Calculated properties

Task: estimate the DFT-PBEsol result for the rock-salt scandium nitride (001) surface (film 11.2 angstroms in thickness).
Answer: mean distance to the nearest neighbour 2.184 Å, distance between the film's outermost nuclei 8.830 Å and shortest distance between two atoms 2.162 Å

Q: What does BLYP give for the (010) surface of GeSiP2 in Cm (8.6 Å film)?
A: The density of states within about 0.2 eV of the Fermi level is 0.247 states/eV per atom.

Q: What does PET-OMAD-S (machine-learned potential) give for In8As3PSb4 in P3m1?
A: The shear modulus (Hill average) is 20.27 GPa, the Young's modulus (Hill average) is 53.08 GPa, the elastic constant C11 is 73.40 GPa, the elastic constant C12 is 35.87 GPa, the elastic constant C13 is 27.29 GPa and the elastic constant C33 is 90.61 GPa.

Task: estimate the PBE+D3(BJ) result for a 2D slab of BiSbS3.
Answer: ionization potential 5.86 eV

Task: estimate the DFT (LDA) result for the titanium monosilicide (100) surface in Cmmm (film 3.6 angstroms in thickness).
Answer: calculated band gap 0.00 eV
In experiments on bulk TiSi (Pnma), the band gap is 0 eV (metallic, no gap).

Q: What does DFT-PBE give for neutral O in an interstitial position in SnCoNb in I-4m2 (biaxially strained by -1.5% in the (001) plane, supercell of 24 atoms, pure-element chemical potentials) (remark: doubtful: it includes the strain energy of another functional's geometry)?
A: The formation energy is 0.16 eV.

Task: estimate the DFT-PBE result for a neutral F vacancy (10-fold site) in SrCa2F6 in I4/mmm (36-atom cell, from the pure elements).
Answer: formation energy 6.50 eV

Task: estimate the DFT-r2SCAN result for Hf3ZrC4 in R-3m.
Answer: density of states within about 0.4 eV of the Fermi level 0.128 states/eV per atom